DFT results

pilsenite (Bi₄Te₃), (112̄0)-oriented surface, t_film = 11.1 Å | PBE+D3(BJ) (remark: doubtful: it includes the strain energy of another functional's geometry) | surface energy γ: 0.6 J/m²
rutile germanium dioxide, (110)-oriented surface, t_film = 6.3 Å | PBE (remark: doubtful: it includes the strain energy of another functional's geometry) | surface energy γ: 0.6 J/m²
hafnium phosphide (HfP) [Fm3̄m, no. 225], (001)-oriented surface, t_film = 13.1 Å | PBE | surface energy γ: 0.7 J/m²
Mg3ZnO4 [R-3m], (11-20) surface, 6.0 Å film | PBE+D3(BJ) (remark: doubtful: it includes the strain energy of another functional's geometry) | surface energy γ: 2.6 J/m²
InYN₂ [P4/nmm, no. 129], (100)-oriented surface, t_film = 8.6 Å | LDA (remark: doubtful: it includes the strain energy of another functional's geometry) | surface energy γ: 2.1 J/m²
K4ZnPAs [R3m], (11-20) surface, 14.1 Å film | PW91 (remark: doubtful: it includes the strain energy of another functional's geometry) | surface energy γ: 0.4 J/m²
VTi₄N₅ [Immm, no. 71], (001)-oriented surface, t_film = 14.8 Å | PET-MAD-S 1.6 (machine-learned potential) | surface energy γ: 3.0 J/m²
ilmenite lithium niobate, (0001)-oriented surface, t_film = 14.2 Å | PBE (remark: doubtful: it includes the strain energy of another functional's geometry) | surface energy γ: 0.3 J/m²